Calculations on C11H7ClO3 [P-1, no. 2] with r²SCAN+rVV10 yield an average QTAIM charge of C of 0.28 e, an average QTAIM charge of H of 0.10 e, an average QTAIM charge of O of -1.19 e and an average QTAIM charge of Cl of -0.23 e.
Calculations on PrPt3B [P4mm] with r²SCAN yield an average QTAIM charge of Pr of 1.77 e, an average QTAIM charge of Pt of -0.69 e and an average QTAIM charge of B of 0.31 e.
Calculations on FO3RbSe [Pnma, no. 62] with r²SCAN yield an average QTAIM charge of Rb of 0.92 e, an average QTAIM charge of Se of 2.95 e, an average QTAIM charge of O of -1.07 e and an average QTAIM charge of F of -0.66 e.
Calculations on CaRh2In2 [P4/mbm] with r²SCAN yield an average QTAIM charge of Ca of 1.32 e, an average QTAIM charge of Rh of -0.99 e and an average QTAIM charge of In of 0.33 e.